First-principles data

Calculations on a free-standing (010) film of 8 cation layers cut from polar orthorhombic (Pca21) Hf0.5Zr0.5O2 (polar axis c, Hf and Zr in alternate planes, in-plane lattice relaxed, with areas as cut, bare) with r²SCAN+rVV10 (remark: not checked against measurements) yield an effective coordination number in cation layer 1 (counted from the surface, mean of both faces) of 5.4, an effective coordination number in cation layer 2 (counted from the surface, mean of both faces) of 6.8, an effective coordination number in cation layer 3 (counted from the surface, mean of both faces) of 6.8 and an effective coordination number in cation layer 4 (counted from the surface, mean of both faces) of 6.8. Calculations on a free-standing HfO2 slab (parent phase: non-polar orthorhombic Pbcn, orientation: (001), cation layers: 6) (indexed on a 4.9 × 5.7 × 5.2 Å cell, bare) with r²SCAN+rVV10 (remark: not checked against measurements) yield an effective coordination number in cation layer 1 (counted from the surface, mean of both faces) of 4.6, an effective coordination number in cation layer 2 (counted from the surface, mean of both faces) of 5.9 and an effective coordination number in cation layer 3 (counted from the surface, mean of both faces) of 5.9. With r²SCAN+rVV10, we obtain for an unsupported 4-cation-layer (001) slab cleaved from ferroelectric o-ZrO2 (Pca21) (polar axis c, with 1 × (OH⁻ added on the positive face and H⁺ added on the negative face) per 27 Å² cell) (remark: not checked against measurements) an effective coordination number in cation layer 1 (counted from the polarization's positive face) of 5.5, an effective coordination number in cation layer 2 (counted from the polarization's positive face) of 6.8, an effective coordination number in cation layer 3 (counted from the polarization's positive face) of 6.6 and an effective coordination number in cation layer 4 (counted from the polarization's positive face) of 5.7.